Calculated properties

Compound; System; Functional; d(Si–Si) at the TS (bond formed) [Å]; d(H–Si) at the TS (bond formed) [Å]; Transition-state interatomic distance of the Si–H bond broken in the reaction [Å]; Minimum possible magnitude of the imaginary frequency at the saddle point [cm⁻¹]
otherwise H-passivated Si(110) surface; reaction SiH3CH3(g) → SiH2CH3* + H* (dissociative adsorption) at two top atoms that face each other across a trough (bare Si and bare Si), in-plane supercell area 1.25 nm²; r2SCAN+rVV10; 3.38; 1.72; 1.62; 64